With DFT (r2SCAN), we obtain for a Ga atom (neighbours O at 1.84, 1.85, 1.88 and 1.90 Å; nearest metal Ga at 3.08 Å; 4.25 Å from the defect) at an O vacancy holding one H (charge 0; as H on metal; the missing O was bonded to 2 Ga and 2 Zn; nearest metals Zn at 1.8 Å, Ga at 1.9 Å, Ga at 2.0 Å, Zn at 2.2 Å and Ga at 3.3 Å) in amorphous Ga-Zn oxide (Ga:Zn = 5:1) (remark: a learned potential made the glass; it may ionize in a larger cell; this form is never the stable one in HSE06) a local s spin magnetization inside the PAW sphere of 0.006 electrons, a spin-up minus spin-down p occupancy of the atom's PAW sphere of 0.003 electrons and a local d spin magnetization in the PAW sphere of 0.001 electrons.
Calculations on a Zn atom (neighbours O at 1.91, 1.95 and 2.13 Å; H at 1.68 Å; nearest metal Zn at 2.85 Å; 1.68 Å from the defect) at an O vacancy holding one H (charge 0; as H on metal; the missing O was bonded to 1 In and 2 Zn; nearest metals Zn at 1.6 Å, Zn at 2.0 Å, In at 2.1 Å, Zn at 3.8 Å and In at 4.0 Å) in InGaZnO<sub>4</sub> (amorphous, low density, 5.24 g/cm³) with HSE06 on r2SCAN geometries (remark: a learned potential made the glass; it may ionize in a larger cell; this form is never the stable one in HSE06) yield a local s spin magnetization inside the PAW sphere of 0.019 electrons, a spin-up minus spin-down p occupancy of the atom's PAW sphere of 0.019 electrons and a local d spin magnetization in the PAW sphere of 0.004 electrons.
Calculations on an O atom (neighbours Ga at 1.93 Å (which has 3 O), Zn at 2.02 Å (4 O), Zn at 2.02 Å (4 O), Zn at 2.04 Å (4 O); 2.87 Å from the defect) at an O vacancy holding one H (charge 0; as H on metal; the missing O was bonded to 2 Ga and 1 Zn; nearest metals Zn at 1.7 Å, Ga at 2.1 Å, Ga at 2.1 Å, Ga at 3.4 Å and Zn at 3.4 Å) in amorphous gallium-zinc oxide (1:2 Ga:Zn) with LAK on r2SCAN geometries (remark: a learned potential made the glass; it may ionize in a larger cell; this form is never the stable one in HSE06) yield a local s spin magnetization inside the PAW sphere of 0.009 electrons and a spin-up minus spin-down p occupancy of the atom's PAW sphere of 0.059 electrons.
With DFT (r2SCAN), we obtain for an O atom (neighbours Zn at 1.94 Å (which has 3 O), Zn at 1.95 Å (4 O), Zn at 1.98 Å (4 O), Zn at 2.02 Å (4 O); 2.9 Å from the defect) at an O vacancy holding one H (charge 0; as H on metal; the missing O was bonded to 1 Ga and 2 Zn; nearest metals Ga at 1.6 Å, Zn at 1.9 Å, Zn at 1.9 Å, Zn at 2.9 Å and Ga at 3.2 Å) in amorphous Ga-Zn oxide (Ga:Zn = 1:5) (remark: a learned potential made the glass; it may ionize in a larger cell; this form is never the stable one in HSE06) a local s spin magnetization inside the PAW sphere of 0.006 electrons and a spin-up minus spin-down p occupancy of the atom's PAW sphere of 0.054 electrons.
With LAK on r2SCAN geometries, we obtain for an In atom (neighbours O at 2.03, 2.19, 2.24, 2.31 and 2.39 Å; nearest metal Ga at 3.26 Å; 1.79 Å from the defect) at an O vacancy with one H 4.0 Å away (charge 0; as H on metal; the missing O was bonded to 3 In and 1 Ga; the metals nearest to the vacant site are In at 1.8 Å, In at 1.9 Å, In at 2.5 Å, In at 3.3 Å and In at 3.4 Å) in non-crystalline In–Ga–Zn oxide with [In]:[Ga]:[Zn] = 4:1:1 (remark: a learned potential made the glass; it may ionize in a larger cell; this form is never the stable one in HSE06) a local s spin magnetization inside the PAW sphere of 0.056 electrons, a spin-up minus spin-down p occupancy of the atom's PAW sphere of 0.045 electrons and a local d spin magnetization in the PAW sphere of 0.006 electrons.
With HSE06 on r2SCAN geometries, we obtain for an In atom (neighbours O at 2.09, 2.11, 2.15, 2.17 and 2.34 Å; nearest metal Ga at 3.04 Å; 4.83 Å from the defect) at an O vacancy with two H 2.4 and 2.7 Å away (charge +1; as H2; the missing O was bonded to 1 In, 1 Ga and 1 Zn; the metals nearest to the vacant site are Ga at 2.0 Å, Zn at 2.0 Å, In at 2.9 Å, Ga at 3.1 Å and Ga at 3.2 Å) in non-crystalline In–Ga–Zn oxide with [In]:[Ga]:[Zn] = 1:2:1 (remark: a learned potential made the glass; this form is never the stable one in HSE06) a local s spin magnetization inside the PAW sphere of 0.004 electrons, a spin-up minus spin-down p occupancy of the atom's PAW sphere of 0.000 electrons and a local d spin magnetization in the PAW sphere of 0.000 electrons.
Calculations on a Ga atom (neighbours O at 1.84, 1.94, 2.00 and 2.06 Å; H at 1.57 Å; nearest metal Ga at 2.92 Å; 1.57 Å from the defect) at an O vacancy with one H 2.3 Å away (charge 0; as H on metal; the missing O was bonded to 1 In and 2 Ga; the metals nearest to the vacant site are Ga at 1.7 Å, Ga at 2.0 Å, In at 2.2 Å, Zn at 3.1 Å and Ga at 3.2 Å) in non-crystalline In–Ga–Zn oxide with [In]:[Ga]:[Zn] = 1:4:1 with DFT (r2SCAN) (remark: a learned potential made the glass; this form is never the stable one in HSE06) yield a local s spin magnetization inside the PAW sphere of -0.005 electrons, a spin-up minus spin-down p occupancy of the atom's PAW sphere of 0.005 electrons and a local d spin magnetization in the PAW sphere of 0.011 electrons.
Calculations on an In atom (neighbours O at 2.06, 2.09, 2.18, 2.24 and 2.28 Å; nearest metal Ga at 3.03 Å; 2.2 Å from the defect) at an O vacancy with one H 3.9 Å away (charge 0; as H on metal; the missing O was bonded to 1 In and 2 Ga; the metals nearest to the vacant site are Ga at 1.4 Å, In at 2.2 Å, In at 2.5 Å, In at 2.6 Å and In at 3.6 Å) in amorphous indium-gallium oxide (3:1 In:Ga) with LAK on r2SCAN geometries (remark: a learned potential made the glass; this form is never the stable one in HSE06) yield a local s spin magnetization inside the PAW sphere of 0.014 electrons, a spin-up minus spin-down p occupancy of the atom's PAW sphere of 0.018 electrons and a local d spin magnetization in the PAW sphere of 0.008 electrons.
With HSE06 on r2SCAN geometries, we obtain for an H atom (neighbours Zn at 1.68 Å (which has 3 O), Zn at 1.72 Å (3 O); nearest O at 2.60 and 2.82 Å) at an O vacancy holding one H (charge 0; as H on metal; the missing O was bonded to 1 Ga and 3 Zn; nearest metals Zn at 1.9 Å, Zn at 2.1 Å, Ga at 2.1 Å, Zn at 3.0 Å and Ga at 3.3 Å) in amorphous gallium-zinc oxide (1:1 Ga:Zn) (remark: a learned potential made the glass; the structure isn't a minimum in HSE06; it may ionize in a larger cell; this form is never the stable one in HSE06) a local s spin magnetization inside the PAW sphere of 0.003 electrons.
Calculations on an In atom (neighbours O at 2.09, 2.14, 2.15, 2.17 and 2.17 Å; nearest metal Zn at 3.09 Å; 6.31 Å from the defect) at an O vacancy holding one H (charge 0; as H on metal; the missing O was bonded to 1 In and 2 Ga; nearest metals Ga at 1.8 Å, Ga at 2.0 Å, In at 2.5 Å, In at 2.6 Å and Ga at 3.5 Å) in non-crystalline In–Ga–Zn oxide with [In]:[Ga]:[Zn] = 2:3:1 with LAK on r2SCAN geometries (remark: a learned potential made the glass; it may ionize in a larger cell; this form is never the stable one in HSE06) yield a local s spin magnetization inside the PAW sphere of 0.006 electrons, a spin-up minus spin-down p occupancy of the atom's PAW sphere of 0.001 electrons and a local d spin magnetization in the PAW sphere of 0.000 electrons.
With DFT (r2SCAN), we obtain for an In atom (neighbours O at 2.04, 2.06, 2.08 and 2.08 Å; nearest metal Zn at 3.10 Å; 4.53 Å from the defect) at an O vacancy holding one H (charge 0; as H on metal; the missing O was bonded to 1 Ga and 2 Zn; nearest metals Ga at 1.9 Å, Zn at 2.0 Å, Zn at 2.3 Å, In at 2.8 Å and Zn at 3.5 Å) in amorphous In-Ga-Zn oxide (In:Ga:Zn = 1:1:4) (remark: a learned potential made the glass; it may ionize in a larger cell; this form is never the stable one in HSE06) a local s spin magnetization inside the PAW sphere of 0.002 electrons, a spin-up minus spin-down p occupancy of the atom's PAW sphere of -0.002 electrons and a local d spin magnetization in the PAW sphere of 0.000 electrons.
With LAK on r2SCAN geometries, we obtain for an In atom (neighbours O at 2.09, 2.09, 2.10, 2.16 and 2.21 Å; nearest metal Zn at 3.09 Å; 4.26 Å from the defect) at an O vacancy with one H 3.0 Å away (charge 0; as H on metal; the missing O was bonded to 2 In, 1 Ga and 1 Zn; the metals nearest to the vacant site are In at 2.0 Å, In at 2.1 Å, In at 2.5 Å, Zn at 2.6 Å and Ga at 3.2 Å) in non-crystalline In–Ga–Zn oxide with [In]:[Ga]:[Zn] = 3:1:1 (remark: a learned potential made the glass; this form is never the stable one in HSE06) a local s spin magnetization inside the PAW sphere of 0.001 electrons, a spin-up minus spin-down p occupancy of the atom's PAW sphere of 0.001 electrons and a local d spin magnetization in the PAW sphere of 0.000 electrons.